- AlN(0001), with three F for every four top Al atoms, surface Al atom (bonded to F and 3 N; 1.7 Å below the adsorbate-free surface's top heavy atom) beside intact adsorbed BCl3, coverage 1.00 per nm²: HSE06 ΔSCF on r2SCAN+rVV10 geometries (remark: its lab check passed, but had no case like this; the slab has an unscreened polarization field; the slab's own field lowers the top's lines by roughly 0.55 eV against the substrate's; a bond of the surface opens) Al 2p3/2 relative binding energy (substrate line set to zero) -0.33 eV
- clean W(110), Al atom (bonded to 2 C and Cl, and to 3 W of the surface) of intact adsorbed AlMe2Cl, adsorption density 0.88 nm⁻²: r2SCAN ΔSCF on r2SCAN+rVV10 geometries (remark: not checked against measurements; at best metastable, as a reacted form is lower) ΔBE(Al 2p3/2) vs. Al bonded to 2 C and Cl in AlMe2Cl(g) (adsorbate-free surface work function added) -2.83 eV, initial-state part of the Al 2p3/2 shift (relative to Al bonded to 2 C and Cl in gaseous AlMe2Cl, after adding the adsorbate-free surface's work function) 0.14 eV, final-state (screening) part of the Al 2p3/2 shift (relative to Al bonded to 2 C and Cl in gaseous AlMe2Cl, after adding the adsorbate-free surface's work function) -2.97 eV